r²SCAN on HSE06 geometries run on rutile tin(IV) oxide (P4₂/mnm, no. 136), Ga_Sn–Ga_Sn center, -1 charge state, S = 1/2, symmetry close to Cs finished: net spin on all the Ga atoms = -0.01 electrons, net spin on all the O atoms = 1.03 electrons, net spin on all the Sn atoms = -0.01 electrons
DD-PBE0 on HSE06 geometries run on hexagonal gallium mononitride, Mg_Ga–Mn_Ga center, charge state +1, S = 1, approximately Cs symmetry finished: net spin on all the Ga atoms = 0.10 electrons, net spin on all the Mg atoms = 0.01 electrons, net spin on all the Mn atoms = 2.06 electrons, net spin on all the N atoms = -0.17 electrons
DD-PBE0 on HSE06 geometries run on diamond-cubic germanium (Fd3̄m, no. 227), Ga_Ge–v_Ge center, lattice parameters fixed at measured values, defect charge -2, total spin 1/2, approximate point group Cs (remark: probably depends on the cell's size; sensitive to the k-mesh) finished: net spin on all the Ga atoms = 0.00 electrons, net spin on all the Ge atoms = 1.00 electrons
DD-PBE0 on HSE06 geometries run on beta-gallium sesquioxide (C2/m, no. 12), In_Ga–v_O center, +1 charge state, total spin 1/2, 4-fold coordinated Ga site (mean Ga–O distance 1.84 Å) and 3-fold coordinated O site (mean O–Ga distance 1.91 Å), approximate point group Cs (remark: this charge is never the stable one) finished: net spin on all the Ga atoms = 0.17 electrons, net spin on all the In atoms = 0.44 electrons, net spin on all the O atoms = 0.39 electrons
r²SCAN on HSE06 geometries run on alpha-quartz silicon(IV) oxide (P3₂21, no. 154), Ga_Si–Liᵢ center, q = +1, S = 1/2, approximately C1 symmetry (remark: HSE06, which gave the structure, may spread the hole too far) finished: net spin on all the Ga atoms = -0.01 electrons, net spin on all the Li atoms = 0.00 electrons, net spin on all the O atoms = 1.03 electrons, net spin on all the Si atoms = -0.02 electrons
PBEsol on HSE06 geometries run on ordered Hf₀.₅Zr₀.₅O₂ (Pc, no. 7), Ga_Hf–Ti_Hf center, spin-1/2 center of approximate C1 symmetry in the 0 charge state, polar o-phase, Hf and Zr ordered on alternate (001) planes (remark: a lower, rearranged state exists) finished: net spin on all the Ga atoms = 0.00 electrons, net spin on all the Hf atoms = 0.00 electrons, net spin on all the O atoms = 1.03 electrons, net spin on all the Ti atoms = -0.02 electrons, net spin on all the Zr atoms = -0.01 electrons
PBEsol on HSE06 geometries run on MgO (magnesium monoxide) (Fm3̄m, no. 225), Ga_Mg–Hᵢ center, -1 charge state, S = 1/2, near-C3v symmetry (remark: this charge is never the stable one) finished: net spin on all the Ga atoms = 0.34 electrons, net spin on all the H atoms = 0.11 electrons, net spin on all the Mg atoms = 0.11 electrons, net spin on all the O atoms = 0.44 electrons
PBEsol on HSE06 geometries run on zinc-blende GaP (F-43m), Zr on Ga's site, charge -1, spin 1, about Td symmetry (remark: a mean over unlike nuclei or directions) finished: net spin on all the Ga atoms = 0.48 electrons, net spin on all the P atoms = 0.61 electrons, net spin on all the Zr atoms = 0.91 electrons